α-cristobalite SiO2(101) with 4.9 Q³ silanols/nm², Si atom (bonded to 2 Cl, and to O of the surface) of intact adsorbed SiCl2, adsorbate coverage of 0.61 per nm²
functional: r2SCAN+rVV10
remark: at best metastable, as a reacted form is lower
shortest Si–Cl bond: 2.15 angstrom
longest Si–Cl bond length: 2.17 angstrom
silicon–oxygen bond distance to the surface: 1.99 angstrom
z − z(top heavy atom of the adsorbate-free surface): 1.9 angstrom